DFT results

## Al2PTaO8 (Cmmm)
PBEsol results
bulk modulus B$_{0}$: 238 GPa